First-principles data

formula & space group & functional & N(E) within ~0.4 eV of E$_{F}$ [states/eV per atom] \\
\hline
Sr3Zn2Al7 & C2/m & DFT-r2SCAN & 0.338 \\